PBEsol+DMFT predicts that a neutral aluminum vacancy (10-fold site) in LaFe$_{4}$Al$_{8}$ [I4/mmm, no. 139] (26 atoms/cell) has a largest persistent d-electron local moment in the paramagnet of 1.514 μ_B and a largest unscreened (instantaneous) d-shell local moment of 2.182 μ_B.